Simulation summary

Compound  Symmetry  Theory  ε∞ (IPA)  Polarization-dependent absorption edge shift [eV]
Li2Cd3SiAs4  I-42m, no. 121  r2SCAN with independent particles and r2SCAN's gap  11.11  0.05